Computed values

According to r2SCAN, Hg substituting for B in chalcopyrite CuBSe2 (I-42d) (1 in 8) has a lattice parameter along the a axis of 5.321 angstrom, a lattice parameter c of 10.05 angstrom, an average distance from the dopant site to its 4 nearest neighbors of 2.550 angstrom and a relative change in volume per atom of 5.258 %. According to r2SCAN, Ba3 La1 Te4 (Cmmm) has a lattice parameter along the a axis of 9.792 angstrom, a length of lattice vector b of 13.78 angstrom and a lattice parameter c of 4.849 angstrom. At the PBEsol level, cobalt at the nickel position (Co_Ni) (next to 8 Ni and 4 Ti) in Ni13 Ti3 (P-6m2) (1-in-39 replacement) shows a lattice parameter along the a axis of 5.002 angstrom, a lattice parameter c of 8.160 angstrom, an average distance from the dopant site to its 12 nearest neighbors of 2.497 angstrom and a relative change in volume per atom of -0.021 %. According to r2SCAN, La3 N1 Zn1 (R-3c) has a lattice parameter along the a axis of 7.130 angstrom, a lattice parameter c of 17.61 angstrom, a mass density of 6.374 g/cm3, a mean distance to the closest neighbouring atom of 2.674 angstrom and a minimum distance between any two atoms of 2.578 angstrom. According to r2SCAN, manganese at the iridium position (Mn_Ir) in D019 MoIr3 (1-in-18 replacement) has a lattice parameter along the a axis of 5.483 angstrom, a lattice parameter c of 4.374 angstrom, an average distance from the dopant site to its 12 nearest neighbors of 2.688 angstrom and a relative change in volume per atom of -0.939 %. According to r2SCAN, Mn substituting for Nb in NbS (P3m1) (1 in 18) has a lattice parameter along the a axis of 3.301 angstrom, a lattice parameter c of 3.315 angstrom, an average distance from the dopant site to its 6 nearest neighbors of 2.523 angstrom and a relative change in volume per atom of 0.121 %. At the r2SCAN level, Nb1 Si2 Ta2 Zr1 (P4mm) shows a lattice parameter along the a axis of 3.774 angstrom, a lattice parameter c of 7.319 angstrom, a mass density of 9.592 g/cm3, a mean distance to the closest neighbouring atom of 2.700 angstrom and a mean nearest-neighbour (NN) distance of silicon for a coordination number of 9 of 2.734 angstrom. According to r2SCAN, Ag6 Bi1 Mg1 (P-6m2) has a lattice parameter along the a axis of 6.075 angstrom and a lattice parameter c of 4.798 angstrom. According to r2SCAN, germanium at the nitrogen position (Ge_N) (site 2 of 3) in Ba2 N3 V1 (Cmce) (1-in-12 replacement) has a lattice parameter along the a axis of 5.924 angstrom, a length of lattice vector b of 11.87 angstrom, a lattice parameter c of 13.47 angstrom, an average nearest-neighbor distance at the doped site of 2.396 angstrom and a relative change in volume per atom of 7.022 %. According to r2SCAN, Ni8 P1 (I4/mmm) has a lattice parameter along the a axis of 7.317 angstrom and a lattice parameter c of 3.501 angstrom. At the r2SCAN+D3(BJ) level, arsenic at the sulfur position (As_S) (site 2 of 5) in Mo1 S5 Te1 W2 (P3m1) (1-in-20 replacement) shows a lattice parameter along the a axis of 3.242 angstrom, a lattice parameter c of 18.77 angstrom, an average distance from the dopant site to its 3 nearest neighbors of 2.538 angstrom and a relative change in volume per atom of -0.439 %. At the r2SCAN level, As substituting for Se (site 3 of 3) in Sb2Se3 (P21/m) (1 in 24) (remark: doubtful: the cells may differ in a second way, such as a distortion that only some of them made, so their differences needn't come from the stated change) shows a lattice parameter along the a axis of 6.723 angstrom, a length of lattice vector b of 4.036 angstrom, a lattice parameter c of 11.26 angstrom, an average distance from the dopant site to its 5 nearest neighbors of 2.923 angstrom and a relative change in volume per atom of 1.563 %. At the r2SCAN level, Hf4 Rh1 Ru1 (P4/mmm) shows a lattice parameter along the a axis of 3.242 angstrom, a lattice parameter c of 10.49 angstrom, a mass density of 13.82 g/cm3, a mean distance to the closest neighbouring atom of 2.806 angstrom and a mean nearest-neighbour (NN) distance of rhodium for a coordination number of 8 of 2.814 angstrom. According to PBEsol, lead at the aluminum position (Pb_Al) in Al1 Ni2 Ti1 (Fm-3m) (1-in-8 replacement) has a lattice parameter along the a axis of 5.868 angstrom, an average distance from the dopant site to its 8 nearest neighbors of 2.672 angstrom and a relative change in volume per atom of 2.168 %. At the r2SCAN+D3(BJ) level, phosphorus at the selenium position (P_Se) (6-fold site) in Bi8 Se3 (C2/m) (1-in-9 replacement) shows a lattice parameter along the a axis of 7.520 angstrom, a length of lattice vector b of 4.314 angstrom, a lattice parameter c of 21.88 angstrom, an average distance from the dopant site to its 6 nearest neighbors of 2.949 angstrom and a relative change in volume per atom of -0.696 %. According to r2SCAN, gallium at the silicon position (Ga_Si) (site 3 of 4) in N4 Si2 Sn1 (Pm) (1-in-8 replacement) has a lattice parameter along the a axis of 7.852 angstrom, a length of lattice vector b of 3.091 angstrom, a lattice parameter c of 8.065 angstrom, an average distance from the dopant site to its 4 nearest neighbors of 1.877 angstrom and a relative change in volume per atom of 1.783 %.